First-principles data

Compound	Symmetry	Functional	Energy of formation [eV/atom]
Mg$_2$SrO$_3$	#164	LDA	-2.9
Zr$_3$Ti$_2$Zn	#123	PET-OMAD-S (machine-learned potential)	-0.1